Computed values

crystal; space group; system; functional; zero phonon line (hole capture at charge +1) [eV]; relaxation energy (hole capture at charge +1) [eV]; mean phonon energy (hole capture at charge +1) [meV]; lower bound on the Huang Rhys factor (hole capture at charge +1); classical barrier to nonradiative capture (hole capture at charge +1) [eV]; emission peak if radiative (hole capture at charge +1) [eV]
disilicon dinitride oxide (Si2ON2); Cmc21, #36; Ti at an interstitial site; DD-RSH-CAM; 4.99; 0.84; 83; 10.1; 5.13; 4.15